DFT results

Within r²SCAN, orthorhombic TaO(AsO4) (space group Pnma, no. 62) is found to have a bulk elastic modulus of 122 GPa.
hexagonal Rb2Si4O9 (space group P6_3/m, no. 176) was studied in an optimally tuned hybrid with spin-orbit coupling, where its calculated band gap equals 8.58 eV.
Within r²SCAN, orthorhombic Sc5As4Se (space group Immm, no. 71) is found to have a density ρ of 4.89 g/cm³, an E_hull (compound itself excluded from the hull) of 3 meV/atom, a cohesive energy per atom of 5.10 eV per atom and a DOS(E_F) of 0.20 per eV per atom.
Sr3Pd4H12 (space group P4/mmm) was studied in r²SCAN, where its magnetization M equals 0.00 μB/atom.
Within HSE, monoclinic Ca3UO4(CO3)2 (space group C2/c, no. 15) is found to have a calculated minimum direct band gap of 3.92 eV, a density ρ of 4.57 g/cm³ and an E_hull (compound itself excluded from the hull) of 26 meV/atom.
Within r²SCAN, Fe4AlB6 (space group Cmmm) is found to have a density ρ of 5.66 g/cm³, an E_hull (compound itself excluded from the hull) of 119 meV/atom, a cohesive energy per atom of 5.52 eV per atom and a DOS(E_F) of 0.31 per eV per atom.
Within the study of adsorption in HSE06 (starting from r2SCAN's structures), the (100) surface of ramsdellite MnO2 (space group Pnma) is found to have an E_ad of H using HSE06 of -2.40 eV.
Within r²SCAN, orthorhombic SrZnSe2 (space group Pnma, no. 62) is found to have a density ρ of 4.97 g/cm³, an E_hull (compound itself excluded from the hull) of 85 meV/atom and a cohesive energy per atom of 3.61 eV per atom.
Within r²SCAN, the (100) surface of SnO(SO4) (space group P4122) is found to have an IP of 8.39 eV.
Within r2SCAN+rVV10, rhombohedral Na2SbAsO6 (space group R3, no. 146) is found to have a shear modulus G of 51 GPa and an elastic modulus of 130 GPa.
Within GGA-PBEsol, orthorhombic UBC (space group Cmcm, no. 63) is found to have a ΔE_f of -0.44 eV per atom.
tetragonal BaLa2Ni6B6C3 (space group I4/mmm, no. 139) was studied in r²SCAN, where its bulk elastic modulus equals 160 GPa.
Within r²SCAN, trigonal Ir3Pd13Sb16 (space group P-3m1, no. 164) is found to have an E_hull (compound itself excluded from the hull) of 42 meV/atom and a DOS(E_F) of 0.45 per eV per atom.
In experiments on FeTe2 (Pnnm), the density is 8.092 g/cm³ (frohbergite, 298 K, X-ray cell volume) and the cohesive energy is 3.02 eV per atom (atomization enthalpy at 298 K, from formation enthalpy). frohbergite (FeTe2) was studied in r²SCAN, where its density ρ equals 8.13 g/cm³, its E_hull (compound itself excluded from the hull) equals 22 meV/atom and its cohesive energy per atom equals 3.13 eV per atom.
Within r²SCAN, tetragonal Ag2BiO4 (space group I4_1/a, no. 88) is found to have a density ρ of 8.72 g/cm³, a cohesive energy per atom of 3.32 eV per atom and a DOS(E_F) of 0.54 per eV per atom.
Within the study of adsorption in HSE06 (starting from r2SCAN+rVV10's structures), a (100)-oriented surface of cubic ordered AlSb0.75As0.25 (space group P-43m, no. 215) is found to have an E_ad of O using HSE06 of -2.19 eV, an E_ad of S using HSE06 of -2.08 eV and a HSE06 adsorption energy of O relative to that of S of -0.11 eV.